First-principles data

1. InGaZnO₄ in P2/m, (V_O + V_Zn) complex, ordered cation arrangement, at the O site with 2 Ga and 2 Zn nearest neighbours, mean distance 1.99 Å, net magnetization 0 μB in charge state +2 and 1 μB in charge state +1, metastable structure in charge state +1: HISS (remark: one charge is never the lowest (negative U); from an extrapolated curve; such barriers missed their lab check, and real ones can be far lower) classical capture barrier from the configuration-coordinate curves (electron capture at charge +2) 0.16 eV, Marcus capture barrier (electron capture at charge +2) 0.19 eV, Marcus capture barrier (hole capture at charge +1) 0.91 eV